compound & space group & theory & result \\
\hline
AgRe2O8 & P-1 & r²SCAN+rVV10 & shortest Re–O distance 1.70 angstrom; shortest Ag–O distance 2.11 angstrom \\
monoclinic Pd₅Bi₂Sb₂ & No. 12 & r²SCAN & shortest Pd–Sb distance 2.74 angstrom; shortest Pd–Bi distance 2.79 angstrom \\
orthorhombic Mn₃Ta₂Se₈ & No. 55 & r²SCAN & shortest Mn–Se distance 2.41 angstrom; shortest Ta–Se distance 2.60 angstrom \\
orthorhombic C₁₂H₁₄N₄O₄ & No. 43 & r²SCAN+rVV10 & shortest H–O distance 0.98 angstrom; shortest H–N distance 1.04 angstrom; shortest C–H distance 1.08 angstrom; shortest C–O distance 1.23 angstrom; shortest C–N distance 1.34 angstrom; closest C–C contact distance 1.39 angstrom \\
Y2PdPtSb2 & Pm & r²SCAN & shortest Pd–Sb distance 2.83 angstrom; shortest Pt–Sb distance 2.84 angstrom; shortest Y–Pd distance 2.84 angstrom; shortest Y–Pt distance 2.84 angstrom \\
monoclinic CdCo₃P₈O₂₄ & No. 5 & r²SCAN+U & shortest P–O distance 1.47 angstrom; shortest Co–O distance 2.03 angstrom; shortest Cd–O distance 2.18 angstrom \\
Ti6Rh5Ga & Immm & r²SCAN & shortest Ti–Rh distance 2.67 angstrom; shortest Ti–Ga distance 2.75 angstrom \\
orthorhombic Li₂USe₃ & No. 65 & r²SCAN & shortest Li–Se distance 2.64 angstrom; shortest U–Se distance 2.82 angstrom \\
rhombohedral Y₂MgPdO₆ & No. 148 & r²SCAN & shortest Pd–O distance 1.98 angstrom; shortest Mg–O distance 2.04 angstrom; shortest Y–O distance 2.22 angstrom \\
triclinic NpCl₂F₅ & No. 2 & r²SCAN+rVV10 & shortest Np–F distance 1.99 angstrom; closest Cl–Cl contact distance 2.00 angstrom \\
orthorhombic Ca₃Ti₂O₇ & No. 60 & r²SCAN & shortest Ti–O distance 1.89 angstrom; shortest Ca–O distance 2.28 angstrom \\
trigonal Pd₂Pt₃Zn₄ & No. 164 & r²SCAN & shortest Pt–Zn distance 2.53 angstrom; shortest Pd–Zn distance 2.59 angstrom \\
orthorhombic BaLaAuO₃ & No. 63 & r²SCAN & shortest Au–O distance 2.00 angstrom; shortest La–O distance 2.41 angstrom; shortest Ba–O distance 2.55 angstrom \\
trigonal Ba₃LaPu₂O₉ & No. 156 & r²SCAN+U & shortest Pu–O distance 2.11 angstrom; shortest La–O distance 2.31 angstrom; shortest Ba–O distance 2.82 angstrom \\
monoclinic Nb₄V₂Ga₃N₃ & No. 15 & r²SCAN & shortest V–N distance 2.04 angstrom; shortest Nb–N distance 2.14 angstrom; shortest V–Ga distance 2.72 angstrom \\
Sr2GaBiSb & Pmmn & r²SCAN+rVV10 & shortest Ga–Sb distance 2.63 angstrom; shortest Ga–Bi distance 2.79 angstrom; shortest Sr–Sb distance 3.38 angstrom \\